First-principles data

GeZr2SiO8 (Imm2)
functional: LDA
remark: doubtful: it includes the strain energy of another functional's geometry
energy relative to the Cmm2 order with 60% unlike pairs: 0.526 meV/atom